Computed values

Within optB88-vdW, Ga substituting for Au (site 4 of 5) in Mg3Au12In [P4/mmm] (1 in 24) is found to have a density of states within about 0.4 eV of the Fermi level of 0.320 states/eV per atom.